Calculated properties

| Crystal | Symmetry | Case | Method | Remark | Result |
|---|---|---|---|---|---|
| orthorhombic LiCuCl3 | Cmc21, #36 | - | PET-OMat-S (machine-learned potential) | doubtful: it includes the strain energy of another functional's geometry | ΔH_f -1.1 eV per atom |
| Tl2LiAgBr2Cl2 | Pmm2 | - | DFT (r2SCAN) | doubtful: it includes the strain energy of another functional's geometry | ΔH_f -1.2 eV per atom |
| orthorhombic GeBi2S2Te2 | Imm2, #44 | - | DFT (LDA) | doubtful: it includes the strain energy of another functional's geometry | ΔH_f -0.1 eV per atom |
| tetragonal silicon disulfide | I-42d, #122 | at 6 GPa | DFT (PBEsol) | - | electron band mass 0.37 m₀ |
| rhombohedral Bi6O8Se | R-3, #148 | - | WC | - | electron band mass 0.49 m₀ |
| monoclinic PbMgSSe | Cm, #8 | - | hybrid DFT (HSE06) | - | calculated E_g^dir 2.126 eV |
| BaSrAgBi | F-43m | +1% biaxial strain in the (111) plane | DFT (PBEsol) | - | V/N 34 Å3/atom |
| C20H24N4O10 | P-1 | - | r2SCAN+D3(BJ) | doubtful: the cell isn't fully relaxed | electron band mass 4.98 m₀ |
| rhombohedral H6SeSBr2 | R3m, #160 | +1% biaxial strain in the (0001) plane | MACE-MPA-0+D3(BJ) (machine-learned potential) | - | V/N 17 Å3/atom |
| Al8P5As3 | Amm2 | Amm2 order with 38% unlike pairs | hybrid DFT (HSE06) | - | a-axis lattice constant 3.928 angstrom; lattice constant b 7.856 angstrom; length of lattice vector c 22.18 angstrom; mass density 2.889 g/cm^3; nearest-neighbor distance averaged over all atoms 2.394 angstrom |
| monoclinic Cr7Ga3 | C2/m, #12 | +3% uniaxial strain along [010] | DFT (PBEsol) | doubtful | calculated bandgap 0.0 eV |
| TaNbMn | Imma | no spin | WC | doubtful: it includes the strain energy of another functional's geometry | energy referenced to the solution from a ferromagnetic initial guess 17.70 meV per Mn atom |
| Fe3NiSi4 | R3 | - | SevenNet-l3i5 (machine-learned potential) | - | VRH shear modulus G 67.75 GPa; aggregate Young's modulus Y (VRH) 184.1 GPa; C11 323.1 GPa; C12 185.5 GPa; C13 155.4 GPa; C33 319.0 GPa |
| monoclinic Ca5B3O9F | Cm, #8 | +2.25% shear strain between [100] and [010] | HSEsol | - | onset of the high-absorption region (α ≥ 10/μm) 7.741 eV; R at 589 nm 5.994 %; refractive index n (λ = 589 nm) 1.648; extinction coefficient at 589 nm 0.000; refractive index n (λ = 193 nm) 1.879; extinction coefficient at 193 nm 0.003 |
| Pb5Se2S2Te | Immm | - | DFT (r2SCAN) | - | V/N 29 Å3/atom |
| tetragonal Co4Ni4N | I4/mmm, #139 | +3.6% uniaxial strain along [001], other dimensions held | SevenNet-l3i5 (machine-learned potential) | - | energy relative to the unstrained structure 17.00 meV per atom; longitudinal stress in uniaxial tension (+) or compression (−) 14.15 GPa |